Simulation summary

ScLiS2 [R3m] by HSE06 hybrid DFT → calculated band gap 2.74 eV
VTiCN [R3m, no. 160], P = 7.5 GPa by AM05 → volume 8.9 Å³/atom
Mg2PtPd [Cmmm] by HSE06 hybrid DFT → bulk modulus 116 GPa
Sr2AuN [R-3m, no. 166] by PET-OMat-S (machine-learned potential) → elastic constant C44 23.76 GPa, Poisson's ratio (Hill average) 0.280, longitudinal speed of sound in a polycrystal 3.283 km/s, transverse speed of sound in a polycrystal 1.815 km/s, elastic Debye temperature 206.3 K